compound; space group; case; theory; remark; result; lab value
BaLaCuSe3; Pnma; Sr substituting for La, 1 in 8; HSE06 hybrid DFT; doubtful: it includes the strain energy of another functional's geometry; substitution energy E_sub 2.33 eV; -
orthorhombic NiGe; #62; -; GGA-PBEsol; -; enthalpy of formation -0.37 eV/atom; -
U4Re7Si6; #229; neutral V_Si, supercell of 34 atoms; r2SCAN meta-GGA; -; "mean outward NN displacement Δr around the defect 0.020 Å; maximum host-atom displacement 0.147 Å"; -
HfZrTiNi4AsP3; #6; -; r2SCAN meta-GGA; -; average volume per atom 14.3 Å³/atom; -
Mo12PtGe3; Pmmm; Ga substituting for Ge (site 2 of 2), 1 in 6; GGA-PBEsol; -; substitution energy E_sub 0.03 eV; -
Sr2RuH6 (110) surface; #225; thickness t = 8.0 Å; r2SCAN meta-GGA; -; E_vac − E_CBM 1.89 eV; -
SrNi4Ga2 (101) surface; #140; thickness t = 5.2 Å; r2SCAN meta-GGA; -; "mean nearest-neighbor separation 2.443 Å; slab thickness between the outermost nuclei 4.429 Å; smallest interatomic separation 2.293 Å"; -
Ta2Nb2Mn (101) surface; #139; thickness t = 12.4 Å; HSE06 hybrid DFT; -; density of states N(E) averaged over approximately E_F ± 0.2 eV 0.667 states/eV per atom; -
Y3Zn2Al3; Cmcm; -; GGA-PBEsol; -; average volume per atom 21.0 Å³/atom; -
Mg4Pd2GaAl; #187; Au_Pd (next to 3 Al and 8 Mg), on 1 of 8 sublattice sites; HSE03; doubtful; density of states N(E) averaged over approximately E_F ± 0.4 eV 0.231 states/eV per atom; -
LiLuPdGe; #216; neutral V_Pd, 32-atom simulation cell, with respect to the elemental phases; PBEsol+SOC; doubtful: it includes the strain energy of another functional's geometry; defect formation enthalpy ΔH_f 2.07 eV; -
Au5In; #123; Zn_Au (next to 9 Au and 1 In), on 1 of 20 sublattice sites; r2SCAN meta-GGA; -; density of states N(E) averaged over approximately E_F ± 0.4 eV 0.326 states/eV per atom; -
LaBS3; #11; -; GGA-PBEsol; -; enthalpy of formation -1.31 eV/atom; -
Fr2SnI4 (100) surface; #139; thickness t = 6.1 Å; MS0; doubtful: it includes the strain energy of another functional's geometry; specific surface energy 0.06 J m-2; -
Y2Pt6P; #166; -; PET-OMAD-S (machine-learned potential); -; enthalpy of formation -1.03 eV/atom; -
Ti3Nb2; #139; -; r2SCAN meta-GGA; -; density of states N(E) averaged over approximately E_F ± 0.2 eV 1.625 states/eV per atom; -
Mg5Ag6Al; #12; Sn_Mg (site 3 of 3), on 1 of 10 sublattice sites; r2SCAN meta-GGA; -; "unit-cell parameter a 8.156 Å; lattice parameter b 13.76 Å; lattice parameter c 4.611 Å; average distance from the dopant site to its 14 nearest neighbors 3.100 Å; ΔV_atom/V_atom 1.190 %"; -
Th2S3-type Ti2O3; Pnma; Hf substituting for Ti (site 2 of 2), 6.25% Hf; HSE06 hybrid DFT; -; "calculated widest gap in the density of states around E_F 0.767 eV; calculated HOMO-LUMO energy gap ΔE_HL 0.767 eV"; undoped Ti2O3 (phase not stated): band gap 0.2 eV (semiconducting phase below 390 K)
Ru4AlGe5; #38; -; GGA-PBEsol; -; enthalpy of formation -0.21 eV/atom; -
alpha-Nb2C (010) surface; #62; thickness t = 9.2 Å; HSE06 hybrid DFT; doubtful: it includes the strain energy of another functional's geometry; specific surface energy 3.37 J m-2; -
ScInCrF6; C2; (100) surface, 11.6 Å film; HSE06 hybrid DFT; -; "mean nearest-neighbor separation 2.008 Å; slab thickness between the outermost nuclei 11.03 Å; smallest interatomic separation 1.864 Å"; -
Ca6Mg2O (111) surface; #225; thickness t = 5.8 Å; HSE06 hybrid DFT; -; calculated band-gap energy 0.00 eV; -
Pd3Sn (100) surface; #139; thickness t = 6.1 Å; GGA-PBEsol; -; specific surface energy 1.55 J m-2; -
BaSbAsO6 (11-20) surface; #149; thickness t = 7.7 Å; r2SCAN meta-GGA; -; E_vac − E_CBM 4.17 eV; -
Si4SOSe6; Cm; -; rVV10; -; electron effective mass 0.76 m0; -
CrFeCo2; #123; neutral V_Fe, supercell of 32 atoms; r2SCAN meta-GGA; doubtful: the run may have ended in a false, metastable or unconverged electronic or spin state; "mean outward NN displacement Δr around the defect -0.106 Å; maximum host-atom displacement 0.489 Å"; -
TiPd4Al3 (11-20) surface; #166; thickness t = 4.3 Å; GGA-PBEsol; -; specific surface energy 1.54 J m-2; -
Rh3Si (101) surface; #140; thickness t = 6.5 Å; MS1; doubtful: it includes the strain energy of another functional's geometry; specific surface energy 2.21 J m-2; -
La3Pt2NiIn3 (10-10) surface; #189; thickness t = 6.6 Å; HISS; -; density of states N(E) averaged over approximately E_F ± 0.2 eV 0.480 states/eV per atom; -
LiScHf2O6; #146; Co_Li, on 1 of 4 sublattice sites; HSE06 hybrid DFT; doubtful: it includes the strain energy of another functional's geometry; substitution energy E_sub 2.69 eV; -
CsMnInCl6 (11-20) surface; #149; thickness t = 9.8 Å; optB88-vdW; -; E_vac − E_CBM 4.09 eV; -
ScRuFe2C; #123; neutral V_Ru, 30-atom simulation cell, with respect to the elemental phases; PET-OMat-S (machine-learned potential); -; defect formation enthalpy ΔH_f 0.99 eV; -